Simulation summary

When an O atom (bonded to 2 In and 2 Zn; 3.49 Å from the defect) at an O vacancy (charge +2; the missing O was bonded to 2 In and 2 Zn; nearest metals Zn at 2.1 Å, In at 2.4 Å, Zn at 2.5 Å, In at 2.7 Å and In at 3.2 Å) in indium zinc oxide (amorphous, 2 In per 1 Zn) is calculated with DFT-r2SCAN (remark: such values missed their lab check; a learned potential made the glass), the ¹⁷O QCC (C_Q) is 3.05 MHz and the electric field gradient asymmetry parameter is 0.20.
When substitutional Ga on the Si site near the interface of Si<sub>3</sub>N<sub>4</sub> on the polar faces of Al<sub>0.25</sub>Ga<sub>0.75</sub>N (1.7 Å into the amorphous Si3N4 from interface 1, the metal face, (0001), of Al0.25Ga0.75N against Si3N4, at a site bonded to 4 N, Fermi level at the VBM of Al0.25Ga0.75N, against α-Ga and Si) is calculated with DFT-HSE06 (remark: one site in one model; a hybrid's energy for a metal is a doubtful reference; not checked against measurements), the defect formation energy in charge state +1 is 3.04 eV, the defect formation energy in charge state 0 is 3.74 eV and the defect formation energy in charge state -1 is 4.74 eV.
We ran DD-r2SCAN on the Mn-F pair (Mn<sub>Ga</sub>–F<sub>N</sub>) in wurtzite gallium nitride (spin-polarized, total moment 4 μB at charge state 0 and 5 μB at charge state -1) (remark: one charge is never the lowest (negative U); may be a broken-symmetry spin state; it has rearranged away from the named sites; from an extrapolated curve; such barriers missed their lab check, and real ones can be far lower) and found that its Marcus electron-capture barrier, q = 0 is 0.09 eV and its non-radiative hole-capture barrier by Marcus theory, starting from charge state -1 is 0.89 eV.
When the reaction SiH2Cl2* → SiHCl2* + H* on Si-terminated Mo3Si(110) precovered with 17.0 O per nm² (1.35 nm² cell) is calculated with harmonic transition-state theory on r2SCAN+rVV10//rev-vdW-DF2 (remark: the same calculation in rev-vdW-DF2 missed its lab check on clean surfaces' barriers; the layer has a lower arrangement that the search missed; the barrier may be too high, as the path starts above the reactants' lowest state; the surface itself rearranges; counts from the reactant's rearranged layer; the top may be too high, as its layer is in a higher form than the reactant's; the search may have missed a lower arrangement of the layer; may include a further rebuilding of the surface), the log10 of the reactive uptake coefficient at 300 °C, excluding site blocking by the layer is -57.1.
We ran BEEF-vdW on rescaled rev-vdW-DF2 geometries on inward diffusion of H at the Pt(111) surface (the most weakly bound atom of an adsorbed layer of 10.6 H atoms/nm² (5 per cell), with the others left on the surface, from its most stable site on the surface to that up to 2.15 Å deep) (remark: not checked against measurements) and found that its overall activation energy (no ZPE) is 0.82 eV.
When Ru(10-11) with O at the transition state for inward diffusion (1.5 O atoms per nm², between the lowest-energy site up to 2.15 Å below the surface and the lowest-energy site 2.15–4.3 Å below it) is calculated with rev-vdW-DF2, the height h of O above the top atoms of the bare surface is -3.45 Å, the closest oxygen–ruthenium contact distance is 1.89 Å and the Bader charge on O is -0.94 e.
When the reaction O-Cu(acac)* + H2 → O-CuH* + Hacac (co-reactant's ligand exchange; following O-H* + Cu(acac)2 → O-Cu(acac)* + Hacac; the grafted Cu is bonded to one O of the surface) on low-cristobalite SiO<sub>2</sub>(101) with 4.9 single silanol groups per square nanometre (in-plane supercell area 1.63 nm²) is calculated with ωB97M-V//r2SCAN+rVV10 with a CCSD(T) cluster correction (remark: not checked against measurements), the adsorption energy of the reactant before it reacts (negative values mean binding) is -0.15 eV.
We ran transition-state theory on PBEsol on a single C atom adsorbed on Pd(100) (remark: the same calculation in r2SCAN+rVV10 missed its lab check on barriers; the saddle lies beneath the surface) and found that its surface-diffusion hop rate per path, lowest-barrier direction, 25 °C is 5.5e-09 s⁻¹, its surface-diffusion hop rate per path, lowest-barrier direction, 100 °C is 0.00010 s⁻¹, its surface-diffusion hop rate per path, lowest-barrier direction, 250 °C is 7.2 s⁻¹ and its surface-diffusion hop rate per path, lowest-barrier direction, 400 °C is 3500 s⁻¹.
When dissolved Ta in W (space group Pm-3n) is calculated with PBEsol on r2SCAN geometries (remark: the same calculation in r2SCAN missed its lab check on differences between solutes), the equilibrium activation enthalpy of vacancy-assisted diffusion, with its most stable site as the zero of energy is 6.69 eV.
We ran HISS on F_O in amorphous In-Ga-Zn-O (In:Ga:Zn = 4:1:1) (remark: a learned potential made the glass; not checked against measurements; the sites that gave a value needn't be typical; some of the neutral vacancies are shallow in r2SCAN, and may ionise in a larger cell) and found that its standard deviation over sites of the Fermi level, counted upwards from the conduction band minimum, at which the ion takes two electrons and parts into a neutral O vacancy and a distant ion (charge +1) is 0.14 eV.
When a rutile cell of 16 TiO<sub>2</sub> formula units in which 1 Mg and 2 Sb occupy Ti sites (most stable configuration found, relaxed to zero stress, Fmm2, undistorted rutile cell axes a ≤ b) is calculated with DFT (LDA) (remark: the same calculation in r2SCAN+rVV10 missed its lab check; the rutile cell can't hold a distortion that may lower it; functionals disagree on whether it's polar; undoped rutile TiO2 comes out much too soft), the wavenumber of the soft transverse optical phonon polarised along a is 37 cm^-1, the soft TO mode frequency for E ∥ b is 37 cm^-1, the soft phonon frequency for polarization along c is 49 cm^-1, the Δε<sub>soft</sub>/ε<sub>ion</sub> along a is 0.43, the soft-mode fraction of the ionic dielectric tensor component ε<sub>ion</sub>,bb is 0.43 and the fractional soft-mode contribution to ε<sub>ion</sub> along c is 0.72.
We ran DFT-r2SCAN on an O atom (bonded to 3 In; 2.87 Å from the defect) at an O vacancy holding two H (charge +2; as one H on metal and a hydroxyl; the missing O was bonded to 3 In; nearest metals In at 1.9 Å, In at 2.2 Å, In at 2.7 Å, In at 3.1 Å and In at 3.3 Å) in indium zinc oxide (amorphous, 5 In per 1 Zn) (remark: such values missed their lab check; a learned potential made the glass) and found that its ¹⁷O QCC (C_Q) is 5.83 MHz and its electric field gradient asymmetry parameter is 0.53.
When the gas-phase protolysis Ta(CH3O)2Cl3 + CH3OH → Ta(CH3O)3Cl2 + HCl is calculated with CCSD(T)//ωB97X-D3(BJ) (remark: the same calculation in ωB97M-V missed its lab check on transition metals' reaction enthalpies), the reaction enthalpy ΔH<sub>r</sub> (298 K) is -14.4 kJ mol⁻¹.
When an O atom (neighbours Ga at 1.82 Å (which has 4 O), Ga at 1.89 Å (5 O), Ga at 2.00 Å (5 O)) in gallium zinc oxide (amorphous, 2 Ga per 1 Zn) (melt-quench model no. 4, without defects, 1 eV smearing, energy calibration from the experimental ZnO peak position) is calculated with r2SCAN with half a core hole (remark: such values missed their lab check; a learned potential made the glass), the oxygen K-edge photoabsorption onset (defined by σ reaching 0.25 Mb) is 532.95 eV, the O K-edge XAS intensity-weighted average energy (IWAE, 528–548 eV) is 539.37 eV, the E<sub>peak</sub> (O K-edge XAS, peak 1 of 3) is 535.7 eV, the O K-edge XAS peak position (peak 2 of 3) is 539.9 eV and the oxygen K-edge NEXAFS peak position (3rd peak out of 3) is 544.4 eV.
When an O atom (bonded to 2 In, 1 Ga and 1 Zn; 2.52 Å from the defect) at an O vacancy (charge 0; the missing O was bonded to 1 In, 2 Ga and 1 Zn; nearest metals Ga at 1.8 Å, In at 1.8 Å, Zn at 2.5 Å, Ga at 2.5 Å and Ga at 3.5 Å) in amorphous indium gallium zinc oxide with an atomic ratio of In:Ga:Zn = 3:2:1 is calculated with HSE06 on r2SCAN geometries (remark: such values missed their lab check; a learned potential made the glass), the ¹⁷O QCC (C_Q) is 2.05 MHz.
When F_1 on monolayer WS<sub>2</sub> is calculated with rev-vdW-DF2 (remark: the same calculation in r2SCAN+rVV10 missed its lab check on barriers), the adatom migration barrier for hopping in the most favorable direction is 0.364 eV.
We ran PBE0-D3(BJ)//ωB97X-D3(BJ) on the gas-phase dissociative ionization e⁻ + Hf(NMe2)3(OH) → Hf(NMe2)2(OH) + NMe2⁺ (rearranged) + 2 e⁻ (remark: not checked against measurements) and found that its thermochemical threshold at 0 K is 9.80 eV.
When the reactant complex of the gas-phase ligand exchange Ga(CH3)3 + SiCl(CH3)3 → Ga(CH3)2Cl + Si(CH3)4 (singlet) is calculated with PW6B95-D3(BJ)//ωB97X-D3(BJ) (remark: not checked against measurements), the H<sub>rel</sub> (298 K, separated reactants as zero) is -25.3 kJ mol⁻¹.
We ran DD-PBE0 on HSE06 geometries on an Ir interstitial defect (Ir<sub>i</sub>) in α-aluminum oxide (charge +2, spin 1/2, about Ci symmetry, nucleus: Al with 6 O at 1.82 to 2.08 Å, 2.87 Å from the atom with the most spin, mean of 2 alike) (remark: the isotropic part lacks core polarization) and found that its ²⁷Al Fermi contact coupling A<sub>iso</sub> is -2.98 MHz and its b(²⁷Al) = (A<sub>∥</sub> − A<sub>iso</sub>)/2 is 0.57 MHz.
We ran DFT-HSE06 on a dangling bond of Ge3≡Ge• type near the Ge(001)/SiO<sub>2</sub> interface (0.7 Å into the Ge from interface 1, total charge 0, reaction: Ge• + HF → Ge-F + H) (remark: one path at one site in one model; an end point may not be fully relaxed; not checked against measurements) and found that its ΔE(∞), reactants and products each at infinite separation is 1.42 eV.
We ran r2SCAN on HSE06 geometries on the Cl-Ca pair (Cl<sub>O</sub>–Ca<sub>Zr</sub>) in monoclinic zirconium dioxide (charge -2, spin 1/2, on the O site with 3 Zr at a mean 2.09 Å, about C1 symmetry, nucleus: Zr with 6 O at 2.05 to 2.29 Å and 1 Cl at 2.47 Å, with the most spin) and found that its atomic spin population (Voronoi partitioning) is 0.356 electrons.
When polar orthorhombic (Pca21) ZrO2 with Ga on 6.25% of the cation sites and compensating vacancies on 1.56% of the O sites (clamped to the polar phase's (001) plane at +3% biaxial strain, in its own lowest orientation, one quasi-random Zr30Ga2O63 cell) is calculated with HSE06 on r2SCAN+rVV10 geometries (remark: not checked against measurements), the theoretical band gap (counting any defect levels) is 5.08 eV.
We ran r2SCAN-D4//ωB97X-D3(BJ) on the gas-phase dissociative electron attachment e⁻ + Cr(CO)4(NMe3) → Cr(CO)3(NMe3)⁻ + CO (remark: not checked against measurements; the double hybrid and the other functionals disagree) and found that its thermochemical threshold at 0 K is 0.89 eV.
We ran HISS on In in place of Si near the interface of amorphous SiO<sub>2</sub> atop amorphous InGaZnO<sub>4</sub> in model 2 (0.3 Å from interface 1 in a-SiO<sub>2</sub>, coordinated by 4 O) (remark: one site in one model; shallow levels aren't counted; includes a wider rearrangement of the stack) and found that its q(E<sub>F</sub> = E<sub>VBM</sub>), a-InGaZnO<sub>4</sub> is 1 e and its defect charge state with the Fermi level at the conduction band edge of amorphous InGaZnO<sub>4</sub> is -1 e.